DFT results

AgHgAsS3 (space group Cc) by r²SCAN => highest phonon frequency ω_max 372 cm^-1, highest zone-centre LO frequency 372 cm^-1, arithmetic mean of the phonon frequencies 164 cm^-1, T_D derived from the average phonon frequency 315 K, largest frequency gap in the phonon band structure 25 cm^-1, E_ZPE 30.5 meV per atom
BaMg2Se3 (space group Immm) by r²SCAN+rVV10 => highest phonon frequency ω_max 339 cm^-1, highest zone-centre LO frequency 339 cm^-1, arithmetic mean of the phonon frequencies 151 cm^-1, T_D derived from the average phonon frequency 289 K, largest frequency gap in the phonon band structure 0 cm^-1, E_ZPE 28.1 meV per atom
S2O5F2 (space group P-421c) by r²SCAN+rVV10 => highest phonon frequency ω_max 1530 cm^-1, highest zone-centre LO frequency 1530 cm^-1
Ti5S8 (space group C2/m) by r²SCAN => highest phonon frequency ω_max 418 cm^-1, arithmetic mean of the phonon frequencies 242 cm^-1, T_D derived from the average phonon frequency 464 K, largest frequency gap in the phonon band structure 10 cm^-1, E_ZPE 45.0 meV per atom, specific heat c_v at 298 K 0.578 J/g·K